Relaxed structures from a DFT study of interstitial Ru in Al7BN8 (Cm)

They can include metastable forms and reference structures, such as a clean host or a free molecule. Learned potentials proposed many of the starting structures, and made any amorphous part.

A periodic cell (Al105B15N120Ru, charge +4, atomic moments summing to 1.7 μB), relaxed in r2SCAN with forces of up to 0.14 eV/Å left:
241
Lattice="9.7746 -9.1373 5.2844 -9.7746 -9.1373 -5.2844 4.8652 -9.1373 -10.5552" pbc="T T T"
N -1.863 -19.83 -13.235
Al -4.863 -16.667 -13.155
Al 0.084 -16.726 -13.121
Al 0.075 -13.674 -13.136
N -1.849 -16.781 -13.006
N 0.761 -21.321 -12.302
N 0.619 -18.268 -12.282
N -4.251 -15.187 -12.281
N 0.816 -15.207 -12.276
Al -2.42 -15.108 -12.242
B -2.48 -17.752 -12.002
N 2.932 -21.321 -10.683
N -1.904 -18.166 -10.654
N 2.981 -15.218 -10.666
N -1.935 -12.183 -10.682
Al 4.845 -21.32 -10.559
Al 0.005 -18.241 -10.55
Al -4.915 -15.217 -10.566
Al -0.06 -12.184 -10.562
N 3.117 -24.379 -10.538
Al 0.158 -21.32 -10.512
N 3.117 -18.262 -10.539
N -1.789 -15.202 -10.522
Al 0.074 -15.23 -10.539
Al 4.871 -15.224 -10.549
Al 4.872 -9.144 -10.548
N 3.151 -12.183 -10.419
Al 2.475 -19.753 -9.65
N -4.292 -13.726 -9.659
Al 2.364 -13.743 -9.693
Al 2.364 -10.623 -9.693
N 5.496 -25.93 -9.623
Al 2.474 -22.889 -9.649
N 5.47 -22.818 -9.64
N 5.47 -19.823 -9.641
N 0.587 -19.75 -9.646
N 0.605 -16.751 -9.635
Al 2.481 -16.78 -9.647
N -4.299 -16.707 -9.623
N 5.495 -16.712 -9.624
Al -2.424 -16.644 -9.566
Al -2.422 -13.713 -9.637
N 0.537 -13.679 -9.627
N 5.612 -13.718 -9.62
N 0.537 -10.688 -9.626
N 5.612 -10.648 -9.618
Ru 4.206 -12.182 -8.661
Al 4.921 -22.833 -7.868
Al 0.052 -19.799 -7.865
Al 4.922 -19.809 -7.869
Al 9.849 -19.83 -7.852
Al 4.912 -16.838 -7.871
Al 0.07 -16.73 -7.854
Al -4.81 -13.707 -7.893
N 7.91 -13.683 -7.949
N -6.727 -10.782 -7.869
Al -4.81 -10.66 -7.893
N 3.008 -22.978 -7.808
N 7.926 -22.678 -7.804
N 7.927 -19.963 -7.806
N 3.009 -19.665 -7.809
N 3.029 -16.851 -7.817
Al 9.857 -16.78 -7.837
N -1.85 -16.609 -7.769
Al 6.015 -13.906 -7.812
N -1.885 -13.833 -7.791
Al 0.01 -13.722 -7.837
N 2.895 -13.459 -7.799
N 2.894 -10.91 -7.798
Al 0.01 -10.645 -7.837
N -1.886 -10.532 -7.791
Al 6.02 -10.458 -7.814
N 3.03 -7.52 -7.818
N 7.926 -16.725 -7.722
B -7.268 -12.184 -7.242
N 5.628 -12.182 -7.062
N 0.634 -21.32 -7.02
Al 2.47 -21.32 -7.005
N 5.692 -21.322 -7.029
B 7.324 -21.323 -7.02
N 10.464 -21.321 -6.951
Al 7.356 -18.395 -6.958
N 0.808 -18.267 -7.026
B 2.425 -18.291 -6.997
N 5.523 -18.317 -6.996
N 10.591 -18.298 -6.991
N -4.076 -15.237 -7.034
B -2.45 -15.231 -6.995
N 0.659 -15.212 -6.993
Al 2.499 -15.223 -6.994
N 10.394 -15.237 -6.998
N -4.246 -12.184 -7.036
Al -2.407 -12.183 -6.984
N 0.694 -12.183 -6.969
Al 7.621 -12.186 -6.955
N 0.66 -9.156 -6.992
N -4.076 -9.13 -7.034
B -2.449 -9.137 -6.994
Al 2.501 -9.146 -6.994
N 5.804 -15.443 -6.903
B 2.274 -12.183 -6.927
N 5.804 -8.922 -6.903
B 7.296 -15.744 -6.72
N -6.834 -12.185 -5.535
N 2.962 -18.263 -5.426
N 12.757 -18.287 -5.383
N 7.872 -15.336 -5.369
N -1.939 -15.231 -5.389
N 2.928 -12.184 -5.41
N -1.939 -9.137 -5.388
N 2.963 -6.103 -5.426
N 3.12 -21.321 -5.287
Al 4.996 -21.321 -5.277
Al 0.107 -18.268 -5.275
Al 4.859 -18.288 -5.282
Al 9.849 -18.274 -5.254
Al 9.781 -15.262 -5.264
Al -0.031 -15.228 -5.275
N 3.116 -15.212 -5.273
Al -4.843 -12.186 -5.334
Al 4.831 -12.183 -5.321
N 3.116 -9.155 -5.273
N -6.603 -9.072 -5.306
Al -4.72 -9.086 -5.287
Al -0.031 -9.139 -5.275
Al 0.106 -6.099 -5.275
N 7.986 -18.302 -5.236
Al 4.967 -15.254 -5.207
N -1.826 -12.183 -5.24
Al 0.043 -12.183 -5.214
N 8.036 -12.184 -5.222
Al 4.967 -9.113 -5.207
Al -7.007 -10.623 -4.505
N 0.6 -19.816 -4.396
Al 2.478 -19.821 -4.424
N 5.483 -19.779 -4.374
Al 7.351 -19.79 -4.353
Al -2.396 -16.802 -4.361
N 0.59 -16.727 -4.362
Al 2.466 -16.716 -4.388
Al 12.255 -16.725 -4.363
N 10.361 -13.753 -4.36
N -4.337 -13.694 -4.389
Al -2.423 -13.685 -4.362
N 0.571 -13.731 -4.35
Al 2.447 -13.738 -4.361
N 5.488 -13.673 -4.403
Al 7.367 -13.696 -4.353
N -4.34 -10.675 -4.39
Al -2.425 -10.682 -4.362
N 5.488 -10.692 -4.404
Al 7.367 -10.671 -4.354
N 0.572 -10.635 -4.35
Al 2.449 -10.63 -4.36
Al 2.467 -7.651 -4.389
Al -7.268 -7.612 -4.368
Al -2.396 -7.566 -4.361
N 0.59 -7.64 -4.362
N 0.601 -4.552 -4.396
Al 2.478 -4.545 -4.424
Al 7.35 -16.859 -4.281
N 5.475 -16.797 -4.337
N 10.38 -16.753 -4.349
N -4.285 -7.563 -4.346
Al 0.067 -16.768 -2.578
Al 9.845 -16.775 -2.567
Al 4.928 -16.734 -2.57
Al -4.802 -13.727 -2.596
Al 0.044 -13.698 -2.571
Al 4.942 -13.712 -2.594
Al 9.826 -13.703 -2.579
Al 0.044 -10.669 -2.571
Al 4.943 -10.655 -2.595
Al -4.803 -10.641 -2.596
Al 0.067 -7.601 -2.578
Al 4.928 -7.633 -2.572
Al 0.063 -4.604 -2.632
N 3.047 -4.447 -2.584
N -1.855 -16.896 -2.513
N 7.926 -16.894 -2.484
N 3.018 -16.614 -2.546
N 3.022 -13.832 -2.533
N -1.885 -13.581 -2.521
N 7.909 -13.595 -2.53
N -1.886 -10.787 -2.521
N 7.91 -10.77 -2.532
N 3.023 -10.536 -2.534
N 3.018 -7.753 -2.547
N -1.856 -7.472 -2.513
N -1.838 -4.686 -2.51
N 0.874 -3.047 -1.913
N 5.697 -12.184 -1.754
N 0.663 -18.293 -1.707
Al 2.501 -18.256 -1.746
Al -2.393 -15.238 -1.704
N 0.81 -15.233 -1.738
B 2.438 -15.22 -1.734
N 5.53 -15.222 -1.723
Al 7.371 -15.232 -1.692
N 10.583 -15.236 -1.741
B 12.199 -15.209 -1.71
B -2.444 -12.183 -1.721
N 0.635 -12.183 -1.719
Al 2.479 -12.184 -1.71
B 7.319 -12.187 -1.721
Al -2.393 -9.13 -1.704
N 0.811 -9.135 -1.739
B 2.438 -9.149 -1.733
N 5.529 -9.145 -1.724
Al 7.371 -9.136 -1.694
B -2.426 -6.086 -1.733
N 0.662 -6.075 -1.708
Al 2.501 -6.112 -1.746
Al -2.329 -3.046 -1.679
N 2.976 -15.216 -0.117
N 7.855 -12.184 -0.136
N 2.975 -9.152 -0.118
Al 0.818 -3.044 -0.132
Al 0.133 -15.231 0.017
Al 4.875 -15.205 -0.001
N 8.009 -15.222 0.029
N 3.132 -12.185 0.007
Al 5.007 -12.184 0.011
Al 9.753 -12.184 -0.02
Al 4.875 -9.163 -0.002
Al 0.133 -9.136 0.016
N 8.009 -9.145 0.028
N 3.171 -6.159 -0.023
Al 5.054 -6.144 -0.002
Al 2.758 -4.611 0.779
Al 2.489 -13.66 0.904
N 5.5 -13.72 0.926
Al 7.376 -13.727 0.908
Al 2.49 -10.709 0.904
N 5.5 -10.648 0.926
Al 7.376 -10.64 0.908
N 5.489 -7.668 0.936
Al 2.507 -7.619 0.918
Al 9.838 -10.627 2.653
N 7.937 -10.543 2.775
B 7.349 -9.145 3.552

A periodic cell (Al105B15N120Ru), relaxed in r2SCAN with forces of up to 0.12 eV/Å left:
241
Lattice="9.7746 -9.1373 5.2844 -9.7746 -9.1373 -5.2844 4.8652 -9.1373 -10.5552" pbc="T T T"
Al 0.024 -22.852 -13.124
Al 0.023 -19.791 -13.123
N -1.903 -19.683 -13.087
N -1.856 -16.868 -13.07
Al 0.053 -16.762 -13.141
Al -4.852 -16.711 -13.124
Al 0.066 -13.694 -13.134
N 0.779 -21.321 -12.288
N 0.623 -18.276 -12.27
N -4.234 -15.21 -12.264
Al -2.395 -15.218 -12.253
N 0.798 -15.235 -12.304
B -2.44 -18.223 -12.249
N 2.97 -15.293 -10.82
N 2.952 -21.321 -10.674
N -1.909 -18.264 -10.663
N -1.893 -12.184 -10.668
N 3.105 -24.355 -10.53
Al 0.063 -21.32 -10.546
Al 4.852 -21.321 -10.528
Al -0.015 -18.267 -10.545
N 3.105 -18.286 -10.53
Al -4.896 -15.213 -10.548
N -1.758 -15.226 -10.526
Al 0.114 -15.236 -10.537
Al 0.004 -12.183 -10.547
N 3.162 -12.183 -10.543
Al 2.498 -13.798 -9.789
Al 2.498 -10.567 -9.789
N 5.585 -13.74 -9.722
N 5.585 -10.627 -9.722
N 5.461 -25.922 -9.619
Al 2.461 -22.864 -9.638
N 5.479 -22.82 -9.62
N 0.575 -19.782 -9.64
Al 2.461 -19.777 -9.638
N 5.479 -19.822 -9.62
N 0.615 -16.77 -9.629
Al 2.497 -16.782 -9.635
N -4.285 -16.72 -9.63
Al -2.403 -16.713 -9.635
N 5.461 -16.719 -9.619
N -4.261 -13.724 -9.628
Al -2.383 -13.731 -9.636
N 0.623 -13.684 -9.623
N 0.623 -10.682 -9.623
N 3.269 -14.285 -8.188
N 3.269 -10.081 -8.188
Al 5.056 -13.882 -7.967
Al 5.055 -10.485 -7.967
Al 0.043 -19.818 -7.859
Al 9.839 -19.811 -7.851
Al 0.066 -16.753 -7.854
Al 9.828 -16.743 -7.857
Al -4.808 -13.692 -7.858
Al -4.808 -10.674 -7.858
N 3.023 -22.929 -7.8
Al 4.939 -22.842 -7.842
N 7.924 -22.714 -7.783
N 7.923 -19.928 -7.783
Al 4.94 -19.8 -7.842
N 3.023 -19.712 -7.8
N 3.012 -17.034 -7.767
Al 4.922 -16.793 -7.84
N -1.85 -16.622 -7.795
N 7.918 -16.637 -7.785
N -1.82 -13.822 -7.792
N 7.872 -13.821 -7.803
Al 0.098 -13.744 -7.833
Ru 3.11 -12.183 -7.849
N -6.722 -10.785 -7.804
Al 0.097 -10.623 -7.834
N -1.821 -10.544 -7.791
N 3.011 -7.332 -7.766
N 5.309 -12.183 -7.078
N 0.637 -21.321 -6.992
Al 2.479 -21.321 -6.969
N 5.713 -21.321 -7
B 7.343 -21.321 -6.986
N 10.437 -21.32 -6.98
N 0.797 -18.297 -7.018
B 2.456 -18.32 -7.023
N 5.541 -18.295 -6.979
Al 7.379 -18.287 -6.968
N 10.572 -18.269 -7.019
Al 2.503 -15.388 -6.988
N 5.753 -15.294 -6.977
B 7.334 -15.281 -6.964
N -4.055 -15.221 -7.014
B -2.429 -15.226 -6.991
N 0.666 -15.248 -6.97
N 10.397 -15.229 -6.985
B -7.297 -12.183 -7.02
N -4.206 -12.183 -7
Al -2.372 -12.183 -6.978
Al 7.279 -12.184 -7.018
N -4.055 -9.145 -7.014
B -2.429 -9.14 -6.99
N 0.666 -9.119 -6.97
N 5.754 -9.073 -6.977
Al 2.503 -8.977 -6.988
N 0.795 -12.183 -6.861
B 2.251 -12.183 -6.241
N 12.744 -18.21 -5.536
N 2.981 -18.299 -5.38
N -1.917 -15.226 -5.401
N 7.865 -15.24 -5.378
N -6.738 -12.183 -5.434
N -1.918 -9.141 -5.401
N 2.981 -6.067 -5.379
Al 0.127 -18.285 -5.261
Al 4.878 -18.291 -5.264
Al 9.888 -18.268 -5.253
Al -0.022 -15.246 -5.266
Al 9.758 -15.236 -5.261
Al -4.861 -12.184 -5.287
Al 4.782 -12.183 -5.252
N 7.937 -12.183 -5.292
N -6.616 -9.118 -5.269
Al -4.75 -9.128 -5.26
Al -0.023 -9.12 -5.266
Al 0.127 -6.081 -5.26
N 3.139 -21.32 -5.248
Al 5.015 -21.32 -5.248
N 8.017 -18.279 -5.241
N 3.109 -15.228 -5.24
Al 4.993 -15.239 -5.248
N -1.808 -12.183 -5.221
N 3.109 -9.137 -5.24
Al 4.994 -9.127 -5.248
Al 0.027 -12.183 -5.119
N 2.872 -12.182 -4.918
N 0.613 -19.828 -4.363
Al 2.493 -19.838 -4.358
Al 7.391 -19.774 -4.351
Al -2.395 -16.786 -4.382
Al 2.496 -16.753 -4.354
Al 7.371 -16.791 -4.351
N 0.614 -16.736 -4.358
N 5.458 -13.678 -4.364
Al 7.346 -13.68 -4.373
N 10.349 -13.722 -4.356
N 5.459 -10.688 -4.364
Al 7.346 -10.687 -4.373
Al -7.213 -10.635 -4.415
Al -7.288 -7.659 -4.353
N -4.269 -7.586 -4.361
Al -2.395 -7.58 -4.382
N 0.614 -7.63 -4.358
Al 2.496 -7.613 -4.354
N 0.613 -4.538 -4.363
Al 2.493 -4.529 -4.358
N 5.513 -19.78 -4.344
N 5.489 -16.784 -4.346
N 10.389 -16.734 -4.345
Al 12.271 -16.721 -4.35
N 0.554 -13.761 -4.301
N -4.293 -13.688 -4.348
Al -2.419 -13.69 -4.343
N -4.294 -10.679 -4.348
Al -2.42 -10.677 -4.343
N 0.554 -10.604 -4.301
Al 2.427 -13.851 -4.193
Al 2.427 -10.514 -4.193
N -1.85 -16.845 -2.561
Al 0.068 -16.759 -2.583
Al 9.84 -16.75 -2.57
Al 4.955 -16.749 -2.568
Al 4.948 -13.726 -2.564
Al 9.816 -13.686 -2.575
Al 4.948 -10.64 -2.564
Al 0.068 -7.607 -2.583
Al 4.956 -7.617 -2.568
N -1.85 -7.521 -2.561
N -1.836 -4.691 -2.551
Al 0.08 -4.579 -2.589
N 7.924 -16.881 -2.51
N 3.042 -16.631 -2.51
Al 0.029 -13.706 -2.522
N -1.875 -13.577 -2.503
N 7.896 -13.576 -2.532
N -1.875 -10.79 -2.503
N 7.897 -10.791 -2.532
Al 0.029 -10.66 -2.522
N 3.042 -7.735 -2.51
N 3.053 -4.443 -2.519
N 3.027 -13.875 -2.418
N 3.027 -10.491 -2.418
B -2.417 -6.135 -1.753
N 0.848 -3.045 -1.761
N 0.667 -18.269 -1.736
Al 2.504 -18.276 -1.703
Al -2.402 -15.23 -1.7
N 0.811 -15.237 -1.709
B 2.456 -15.232 -1.663
N 5.541 -15.236 -1.705
Al 7.382 -15.229 -1.703
N 10.571 -15.206 -1.733
B 12.23 -15.184 -1.738
B -2.452 -12.183 -1.703
N 0.643 -12.183 -1.695
Al 2.484 -12.183 -1.662
N 5.683 -12.183 -1.733
B 7.321 -12.183 -1.724
Al -2.402 -9.137 -1.7
N 0.811 -9.129 -1.709
B 2.456 -9.134 -1.663
N 5.542 -9.131 -1.706
Al 7.383 -9.138 -1.703
N 0.667 -6.097 -1.736
Al 2.504 -6.09 -1.703
Al -2.36 -3.045 -1.73
N 2.974 -15.242 -0.082
N 7.856 -12.183 -0.134
N 2.974 -9.125 -0.082
Al 0.003 -18.274 -0.022
Al 0.116 -15.23 0.042
Al 4.876 -15.23 0.013
N 8.023 -15.228 0.019
Al 5.007 -12.184 0.034
Al 9.758 -12.183 0.006
Al 0.117 -9.136 0.041
Al 4.876 -9.137 0.013
N 8.023 -9.138 0.019
Al 0.003 -6.092 -0.022
N 3.159 -6.112 0.015
Al 5.024 -6.103 0.024
Al 0.19 -3.046 0.003
N 3.13 -12.184 0.054
Al 2.496 -13.679 0.937
N 5.5 -13.731 0.923
Al 7.382 -13.736 0.905
Al 2.495 -10.689 0.937
N 5.5 -10.636 0.923
Al 7.382 -10.63 0.904
Al 2.487 -7.571 0.932
N 5.505 -7.644 0.923
Al 2.562 -4.595 0.869
Al 9.854 -10.65 2.696
N 7.938 -10.537 2.733
B 7.358 -9.093 3.531

A periodic cell (Al105B15N120Ru, charge -2), relaxed in r2SCAN with forces of up to 0.14 eV/Å left:
241
Lattice="9.7746 -9.1373 5.2844 -9.7746 -9.1373 -5.2844 4.8652 -9.1373 -10.5552" pbc="T T T"
Al 0.06 -19.794 -13.132
N -1.859 -19.678 -13.068
N -1.856 -16.89 -13.068
Al -4.817 -16.754 -13.127
Al 0.063 -16.768 -13.135
Al 0.057 -13.698 -13.136
N 0.813 -21.339 -12.31
B -2.438 -18.284 -12.271
N 0.651 -18.281 -12.269
N -4.226 -15.246 -12.265
Al -2.385 -15.239 -12.251
N 0.795 -15.228 -12.312
N 2.957 -15.196 -10.827
N 2.973 -21.364 -10.737
N -1.913 -18.283 -10.667
N -1.891 -12.191 -10.68
Al 0.094 -21.36 -10.567
Al 0.008 -12.192 -10.55
N 3.126 -24.38 -10.53
Al -0.011 -18.28 -10.548
N 3.121 -18.267 -10.517
Al 4.849 -15.274 -10.503
Al -4.89 -15.234 -10.549
N -1.748 -15.233 -10.527
Al 0.135 -15.23 -10.534
N 3.123 -12.198 -10.518
Al 4.879 -9.153 -10.544
Al 2.448 -19.829 -9.762
N 0.572 -19.817 -9.678
Al 2.513 -16.685 -9.692
Al -2.401 -13.733 -9.653
N 5.486 -25.925 -9.622
Al 2.492 -22.889 -9.64
N 5.474 -22.822 -9.62
N 5.489 -19.843 -9.637
N 0.626 -16.783 -9.639
N 5.56 -16.767 -9.636
N -4.266 -16.732 -9.631
Al -2.381 -16.721 -9.631
N 5.47 -13.754 -9.611
N -4.281 -13.731 -9.641
N 0.621 -13.688 -9.628
Al 2.518 -13.722 -9.606
N 0.617 -10.691 -9.627
Al 2.496 -10.701 -9.632
N 5.487 -10.648 -9.62
N 3.315 -15.908 -8.263
N 2.971 -19.991 -7.97
Al -0.04 -19.941 -7.916
Al 4.935 -19.802 -7.857
Al 9.86 -19.829 -7.853
Al -4.809 -13.704 -7.855
Al 0.029 -13.673 -7.867
Al -4.827 -10.674 -7.876
Al 0.052 -10.628 -7.855
N 3.035 -23.052 -7.788
Al 4.955 -22.871 -7.838
N 7.916 -22.727 -7.784
N 7.959 -19.961 -7.796
Al 0.125 -16.756 -7.848
Al 4.989 -16.713 -7.813
N 7.974 -16.658 -7.799
N -1.828 -16.628 -7.794
N -1.873 -13.81 -7.813
N 7.951 -13.826 -7.793
Al 4.895 -13.748 -7.838
N 3.031 -10.707 -7.788
Al 4.945 -10.68 -7.842
N -1.857 -10.523 -7.801
N 3.041 -7.496 -7.789
N 2.994 -13.331 -7.744
N -6.745 -10.871 -7.697
B 2.279 -18.772 -7.393
N 0.654 -18.45 -7.104
Al 2.45 -21.465 -6.963
N 0.615 -21.392 -6.992
N 5.702 -21.34 -7.012
B 7.351 -21.325 -6.992
N 10.439 -21.335 -6.982
N 5.628 -18.346 -7.017
Al 7.429 -18.3 -6.982
N 10.602 -18.291 -7.006
N -4.055 -15.241 -7.016
B -2.431 -15.241 -6.997
N 0.594 -15.17 -6.996
N 5.814 -15.19 -6.984
B 7.363 -15.194 -6.955
N 10.442 -15.238 -6.993
Al 2.424 -14.941 -6.988
N -4.234 -12.185 -6.989
Al -2.397 -12.17 -6.985
N 5.527 -12.2 -6.996
Al 7.363 -12.201 -6.987
N 0.786 -12.133 -7.005
B 2.447 -12.084 -7.015
N -4.083 -9.137 -7.019
B -2.435 -9.139 -7.013
N 0.655 -9.132 -6.978
Al 2.492 -9.111 -6.959
N 5.706 -9.146 -7.002
B -7.313 -12.173 -6.938
Ru 2.961 -17.249 -6.583
N 12.756 -18.286 -5.386
N -1.91 -15.229 -5.402
N 7.919 -15.225 -5.387
N -6.798 -12.212 -5.359
N 2.966 -12.126 -5.357
N -1.911 -9.143 -5.403
N 2.987 -6.102 -5.386
Al 5.011 -21.305 -5.254
Al 0.182 -18.299 -5.267
Al 4.874 -18.212 -5.268
Al 4.992 -15.277 -5.283
Al -0.014 -15.211 -5.273
Al 9.791 -15.243 -5.276
Al -4.897 -12.194 -5.275
N -1.754 -12.179 -5.257
Al 0.125 -12.163 -5.251
Al 4.862 -12.195 -5.277
N 7.999 -12.206 -5.261
Al -4.763 -9.144 -5.263
Al -0.012 -9.132 -5.267
N 3.119 -21.322 -5.247
N 8.053 -18.278 -5.245
Al 9.914 -18.285 -5.248
N 3.112 -15.161 -5.22
N -6.641 -9.144 -5.249
N 3.134 -9.119 -5.237
Al 5.008 -9.137 -5.248
Al 0.13 -6.102 -5.25
N 3.113 -18.239 -4.651
N 5.527 -19.784 -4.357
Al 7.38 -19.766 -4.373
Al -2.356 -16.797 -4.372
Al 7.412 -16.778 -4.364
Al 12.275 -16.736 -4.352
N -4.255 -13.687 -4.366
Al -2.383 -13.678 -4.378
N 5.484 -13.694 -4.362
Al 7.355 -13.699 -4.372
N 10.39 -13.742 -4.352
N -4.276 -10.691 -4.357
Al -2.393 -10.692 -4.367
N 5.482 -10.69 -4.361
Al 7.351 -10.714 -4.385
Al -7.273 -10.639 -4.358
Al -7.271 -7.654 -4.353
N -4.276 -7.596 -4.361
Al -2.392 -7.59 -4.378
N 0.609 -19.856 -4.342
N 0.55 -16.708 -4.331
N 5.576 -16.737 -4.318
N 10.4 -16.738 -4.344
N 0.609 -13.711 -4.348
Al 2.494 -13.68 -4.33
N 0.609 -10.619 -4.342
Al 2.492 -10.602 -4.338
N 0.62 -7.643 -4.345
Al 2.498 -7.639 -4.341
N 0.621 -4.562 -4.343
Al 2.505 -4.553 -4.338
Al 2.496 -19.869 -4.241
Al 2.433 -16.623 -4.192
Al 0.052 -16.77 -2.553
Al 9.841 -16.775 -2.568
Al 4.944 -16.735 -2.587
Al 9.815 -13.751 -2.581
Al -4.793 -13.733 -2.594
Al 0.082 -13.694 -2.572
Al 4.949 -13.729 -2.584
Al 0.073 -10.669 -2.568
Al 4.968 -10.655 -2.575
Al 0.078 -7.609 -2.565
Al 4.971 -7.636 -2.568
N -1.835 -7.511 -2.558
N -1.838 -4.684 -2.561
Al 0.084 -4.599 -2.559
N -1.849 -16.894 -2.508
N 7.936 -16.889 -2.507
N 3.041 -13.792 -2.495
N -1.836 -13.596 -2.537
N 7.907 -13.615 -2.534
N -1.843 -10.787 -2.525
N 7.857 -10.847 -2.539
N 3.049 -10.522 -2.501
N 3.054 -7.751 -2.502
N 3.055 -4.487 -2.506
N 3.02 -16.523 -2.389
N 0.669 -18.282 -1.71
Al 2.516 -18.274 -1.713
N 10.594 -15.257 -1.725
B 12.24 -15.259 -1.726
Al -2.367 -15.238 -1.705
N 0.808 -15.224 -1.71
N 5.537 -15.23 -1.697
Al 7.374 -15.248 -1.703
B -2.418 -12.217 -1.736
N 0.667 -12.181 -1.712
Al 2.509 -12.168 -1.685
N 5.693 -12.199 -1.729
B 7.308 -12.194 -1.73
Al 7.425 -9.154 -1.702
Al -2.37 -9.127 -1.708
N 0.832 -9.146 -1.724
B 2.474 -9.148 -1.703
N 5.575 -9.148 -1.714
B -2.412 -6.053 -1.747
N 0.666 -6.108 -1.687
Al 2.506 -6.11 -1.677
Al -2.364 -3.062 -1.695
N 0.822 -3.063 -1.706
B 2.46 -15.239 -1.647
N 2.973 -15.213 -0.061
N 7.862 -12.194 -0.127
N 3.022 -9.159 -0.116
Al 0.134 -15.236 0.04
Al 4.876 -15.23 0.014
N 8.025 -15.236 0.019
Al 0.007 -12.191 0
N 3.14 -12.184 0.041
Al 5.016 -12.191 0.03
Al 9.761 -12.207 0.017
Al 4.914 -9.151 0.004
N 8.053 -9.153 0.028
Al 0.149 -9.141 0.045
N 3.164 -6.105 0.041
Al 5.036 -6.102 0.029
Al 0.13 -3.07 0.047
Al 2.495 -13.664 0.94
N 5.503 -13.735 0.927
Al 7.383 -13.74 0.901
Al 2.507 -10.693 0.932
N 5.528 -10.647 0.924
Al 7.408 -10.639 0.917
N 5.537 -7.654 0.918
Al 2.538 -7.61 0.927
Al 2.489 -4.633 0.941
Al 9.853 -10.665 2.721
Al 4.996 -7.618 2.698
N 7.94 -10.546 2.771
B 7.355 -9.149 3.569
